reaction of Zr(NH2)Cl3 with NH3 to form Zr(NH2)2Cl2 and HCl in the gas phase
functional: transition-state theory with Eckart tunneling on r2SCAN-D4//ωB97X-D3(BJ)
remark: the same calculation in ωB97M-V missed its lab check on rates; a lower saddle may exist
log₁₀[k∞(100 °C)/(cm³ molec⁻¹ s⁻¹)]: -25.2
log₁₀[k∞(200 °C)/(cm³ molec⁻¹ s⁻¹)]: -22.7
log₁₀[k∞(300 °C)/(cm³ molec⁻¹ s⁻¹)]: -21.1
log₁₀[k∞(400 °C)/(cm³ molec⁻¹ s⁻¹)]: -19.9

(-111) facet of HfF4, reaction Hf* + 4 F* + Ga(NMe2)3(g) → Hf vacancy + HfF3(NMe2)(g) + GaF(NMe2)2(g) at a top Hf atom (originally bonded to 6 F), A = 1.78 nm² per surface cell
functional: ωB97M-V//r2SCAN+rVV10
remark: r2SCAN+rVV10 missed its lab check on which materials etch
overall energy of reaction per atom etched: 3.35 eV